Task: estimate the r²SCAN result for the Σ13 (320)[001] symmetric tilt grain boundary in rock-salt TiN (remark: not checked against measurements).
Answer: grain boundary energy (γ_gb) 2.097 J/m^2 and excess volume per area, ΔV/A 0.46 Å

Task: estimate the ωB97M-V//ωB97X-D3(BJ) result for the gas-phase dissociative ionization e⁻ + SnMe(OH) → Sn(OH) + CH3⁺ + 2 e⁻ (remark: not checked against measurements).
Answer: thermochemical reaction threshold ΔE(0 K) 12.20 eV

Q: What does HSE06 give for Al on La's site next to a vacancy of O in hexagonal La2O3 (space group P-3m1) (in its lowest form at each charge) (remark: its two charges lie on unlike sites or axes; not checked against measurements)?
A: The ε(0/+) − E_v is 4.39 eV, the pressure dependence of the (+1/0) level above E_V, d(E_T − E_V)/dP is 7 meV/GPa and the ∂(E_CBM − ε(+1/0))/∂P is -2 meV/GPa.

Task: estimate the r2SCAN+rVV10 result for one Cl2 molecule in glassy SiO2 (guest stationary in the most stable position of one cell, its centre 3.09 Å from the nearest atom of the empty glass, nearest guest–host pair Cl–O at 3.11 Å) (remark: a learned potential made the glass).
Answer: net charge of the molecule from Bader analysis 0.01 e, bond length of the molecule 1.980 Å, max. atomic displ. (host atoms) 0.04 Å and strain energy E_strain of the host glass 0.01 eV

Task: estimate the ωB97M-V//ωB97X-D3(BJ) result for the gas-phase dissociative electron attachment e⁻ + GaH2(OMe) → GaH2 + OCH3⁻ (remark: not checked against measurements).
Answer: thermochemical reaction threshold ΔE(0 K) 2.48 eV

Task: estimate the PBEsol on r2SCAN+rVV10 geometries result for a rutile TiO2/SiO2 (100) superlattice (1/3 cation-layer sequence, stress-free, sp. gr. P2/m, ideal rutile axis convention) (remark: not checked against measurements).
Answer: mean Z*_aa(O) -2.12 e, average Born dynamical charge of O along b -2.12 e and avg. O Born effective charge (BEC, cc component) -2.50 e

Q: What does r2SCAN on HSE06 geometries give for the Li–N complex (Li(Zn)–N(O)) in InGaZnO4 (indium gallium zinc oxide) (space group P2/m) (Ga and Zn ordered in rows, charge -1, spin 1/2, on the O site with 2 Ga and 2 Zn at a mean 2.03 Å, about Cs symmetry, nucleus: O with 1 Zn at 2.05 Å and 3 In at 2.15 Å, 2.9 Å from the atom with the most spin) (remark: in a test radical the isotropic part was over 25% off the all-electron value)?
A: The isotropic ¹⁷O HFCC is -8.42 MHz and the A_dip(¹⁷O) (A∥ = A_iso + 2A_dip) is -3.89 MHz.

Task: estimate the transition-state theory on HSE06-D3(BJ)//r2SCAN+rVV10 (no better than guessing on published processes) result for the initial uptake of methylsilane with no inhibitor on bare Si(100), with buckled dimers (p(2×2)) versus amorphous Si3N4 with 4.3 NH2 and 4.3 NH per nm² (at 10 Pa precursor) (remark: r2SCAN+rVV10 missed its lab check on sticking probabilities; first steps on ideal surfaces, not a film's selectivity; one patch of a glass that a learned potential made; the limits are for a further step that takes 1 s or no time; the slab has a lower form; this approach missed its lab check on selectivity; uptake on bare Si may be too low).
Answer: lower bound for the base-10 logarithm of the ratio of uptake rates on clean, unterminated Si versus Si3N4 at 600 °C 7.7 and upper-bound log10 relative uptake rate on clean, unpassivated Si with respect to Si3N4 at 600 °C 8.8

Q: What does r2SCAN+rVV10 give for Pca2_1 ZrO2:Nb with 12.5% Nb and 3.12% charge-compensating vacancies, both on the cation sublattice (0 GPa, Zr27Nb4O64 quasirandom supercell, single configuration)?
A: The one third of the trace of the static dielectric tensor at fixed strain is 27.5, the low-frequency dielectric constant along [100], the long axis, at constant strain is 23.1, the clamped static relative permittivity along b is 27.8 and the polar-axis (c) static dielectric constant, strain-clamped is 31.7.

Task: estimate the PBEsol result for In-doped tetragonal (P42/nmc) HfO2 with In on 6.25% of cation sites and compensating vacancies on 1.56% of O sites (-2% biaxial strain relative to the polar phase's (111) plane, lowest-energy orientation for this phase, one Hf30In2O63 SQS cell) (remark: not checked against measurements; the tetragonal cell is distorted, and is tetragonal only on average).
Answer: orientationally averaged ε_∞ 4.97

Task: estimate the r2SCAN+rVV10 result for zinc blende GaN with Mg on 16.7% of the cation sites and Zr on 16.7% of the cation sites (stress-free, one quasi-random Ga32Mg8Zr8N48 cell).
Answer: cell volume per cation 24.43 Å^3

Task: estimate the r²SCAN result for an O atom (bonded to 2 Ga and 2 Zn at 1.86 to 2.15 Å) in amorphous Ga-Zn-O with Ga:Zn = 1:2 (sample 2, generated by quenching, no defect introduced) (remark: such values missed their lab check; a learned potential made the glass).
Answer: ¹⁷O quadrupole coupling constant (C_Q) 3.51 MHz and quadrupole asymmetry parameter η 0.14

Q: What does HSE06 give for Mo incorporated on the Zr sublattice in baddeleyite (zirconium oxide) (spin magnetic moments of 1 and 2 μB in charge states +1 and 0, respectively) (remark: such energies were too low in their lab check)?
A: The vertical photoluminescence energy for electron capture at charge +1 is 1.55 eV and the vertical photoionization energy for electron emission from charge state 0 is 3.60 eV.

Q: What does transition-state theory on HSE06-D3(BJ)//r2SCAN+rVV10 give for the reaction Al(CH3)3(g) → Al(CH3)2* + CH3* (dissociative adsorption; Al(CH3)2 goes to the N atom and CH3 to the Al atom) at two bonded surface atoms (bare Al and bare N) on adsorbate-free AlN(10-10) (surface cell area 1.23 nm²) (remark: r2SCAN+rVV10 missed its lab check on barriers)?
A: The log10 k (s⁻¹) for barrier crossing from the adsorbed state, 1100 °C is 12.0, the log10 k (s⁻¹) for barrier crossing from the adsorbed state, 1350 °C is 12.0 and the log10 k (s⁻¹) for barrier crossing from the adsorbed state, 1600 °C is 12.1.

Task: estimate the LDA result for ZrO2:Sr (Pca2₁, 3.12% cation-site substitution, 1.56% of O sites vacant for charge balance) (ε = -2% (biaxial), (001) film, Zr31SrO63 SQS supercell, uniform P reversal, oxygen moving across the cation planes via a Pbcm structure) (remark: not checked against measurements).
Answer: energy of the switched state relative to the initial state, with the dopant sites unchanged -0.2 meV per formula unit and spontaneous polarisation along c, taken as half the switched charge 64.2 μC cm⁻²

Task: estimate the transition-state theory on ωB97M-V//r2SCAN+rVV10 result for the reaction O-H* + Ru(tmm)(CO)3 → O-Ru(CO)3(tmm·H)* (Ru(tmm)(CO)3 = tricarbonyl(trimethylenemethane)ruthenium) at a full inhibitor layer of pyridine (bound by pyridine + H* → C5H6N*; 1.4 per nm²), less one molecule per cell, on amorphous TiO2 surface bearing 4.1 OH groups per nm² (supercell area 1.46 nm², p_gas = 10 Pa) (remark: not checked against measurements; one patch of a glass that a learned potential made; the product can fall back, so it assumes a further step that takes 1 s; with estimated vibrations).
Answer: base-10 logarithm of the per-site net rate in s⁻¹ at 150 °C, assuming no competing reactions -6.8, base-10 logarithm of the per-site net rate in s⁻¹ at 250 °C, assuming no competing reactions -5.9 and base-10 logarithm of the per-site net rate in s⁻¹ at 350 °C, assuming no competing reactions -6.9

Task: estimate the RPBE + transition-state theory with a kT/h prefactor result for a dangling bond on a Si atom back-bonded to three Si, near the interface between SiO2 and Si-strained Si0.75Ge0.25(001) (0.8 Å into the Si0.75Ge0.25 from interface 2, total charge 0, reaction: Si• + HCl → Si-Cl + H) (remark: one path at one site in one model; the released atom ends up bonded, not free; not checked against measurements).
Answer: log10 of the ZPE-corrected reverse rate constant in s⁻¹ at 125 °C 2.2 and log10 of the ZPE-corrected reverse rate constant in s⁻¹ at 400 °C 6.8

Q: What does a collision-limit estimate on ωB97M(2)//PBE0-D3(BJ) with Lindemann falloff give for the gas-phase reaction tmeda → CH3N(CH3)CH2CH2 + N(CH3)2 (tmeda: tetramethylethylenediamine) (remark: not checked against measurements)?
A: The log10 of the upper-bound first-order rate constant (s⁻¹) at 300 °C under 100 Pa of N2 is -8.6.

Q: What does HSE06 at r2SCAN's lattice give for P on N's site next to interstitial H in wurtzite GaN (space group P63mc) (charge -1, Cs symmetry, local vibrational mode: the 2nd highest of 3)?
A: The harmonic vibrational wavenumber is 1375 1/cm.

Task: estimate the harmonic transition-state theory on optB88-vdW//rev-vdW-DF2 result for the reaction Ir(cod)(Cp)* → Ir(Cp)* + cod* on Ir(111) (cod: 1,5-cyclooctadiene) (remark: the same calculation in rev-vdW-DF2 missed its lab check on barriers; DFT didn't follow the whole path).
Answer: log10 of the forward rate coefficient in s⁻¹ at 200 °C -4.2, log10 of the forward rate coefficient in s⁻¹ at 300 °C -1.1, log10 of the forward rate coefficient in s⁻¹ at 400 °C 1.2, common logarithm of the rate constant of the back reaction in s⁻¹ per site, at 300 °C and unit coverages -18.8 and common logarithm of the reaction probability per molecule striking the surface from the gas at 300 °C -7.7

Task: estimate the ωB97M-V//ωB97X-D3(BJ) result for the gas-phase DI channel e⁻ + SiFClBr2 → 2e⁻ + SiFBr2⁺ + Cl (remark: not checked against measurements).
Answer: thermochemical reaction threshold ΔE(0 K) 12.58 eV

Task: estimate the r2SCAN+rVV10//rev-vdW-DF2 result for the decomposition C2H2* → CHC* + H* over Ni-terminated δ-Ni2Si(100), indexed with b < a < c (remark: the same calculation in rev-vdW-DF2 missed its lab check).
Answer: E_TS − E_IS, with the adsorbed reactant as initial state 1.11 eV and transition-state level on the energy profile, with the gas-phase reactant as zero -1.27 eV

Task: estimate the HSE06 result for polar orthorhombic ZrO2 whose cation sites are 12.5% Y and 6.25% Ge, with 3.12% of the O sites vacant to compensate (0 GPa, Zr26Y4Ge2O62 quasirandom supercell, single configuration, single domain, 1-axis on the long axis, 3-axis on the polarization vector as defined from cubic fluorite) (remark: not checked against measurements; the polar phase is strongly distorted).
Answer: d31 1.3 pm/V, d32 -2.0 pm/V, d15 1.8 pm/V and d24 14.6 pm/V

Q: What does RPBE at r2SCAN's lattice give for C on O's site next to Lu on Hf's site in monoclinic HfO2 (space group P21/c) (charge +3, at a 3-fold site of O, C1 symmetry, local vibrational mode: the 3rd highest of 3, mostly of atoms other than the defect's C) (remark: its lab check passed, but had no case like this; the structure may be metastable in r2SCAN; may lie within the host's longitudinal optical band)?
A: The harmonic vibrational wavenumber is 827 1/cm.